Formula  Space group  System  Theory  Au nearest-neighbour distance at the dislocation core [Å]  Löwdin charge on Au at the dislocation core [e]  Distance of the lowest-energy site from the dislocation core centre [Å]  Excess Voronoi volume of the lowest-energy site, evaluated in the undecorated dislocation core [%]
Ir  Fm-3m  Au on Ir's site at the 1/2⟨110⟩ edge dislocation, Burgers vector 1/2⟨110⟩, line along ⟨112⟩, glide plane (111), one defect per 9.4 Å of line  PBEsol  2.67  0.47  3.5  8.3